C14 Laves phase TaFe2; PBE0; E_form 0.0 eV/atom; vs measured: formation enthalpy = -13.8 kcal/mol (298 K)
hedenbergite (CaFeSi2O6); vdW-DF3-opt2; E_form -2.7 eV/atom; vs measured: formation enthalpy = -2839 kJ/mol, or -2.9422 eV/atom (clinohedenbergite, 298 K, assessed, adjusted to phase-equilibrium data)
SrB4O7 in #31; BEEF-vdW, with its ensemble's spread; E_form -2.6 eV/atom; vs measured: formation enthalpy = -3332.6 kJ/mol (orthorhombic, 298 K)
BaIn2O4 in #14; PBE+D3; E_form -2.0 eV/atom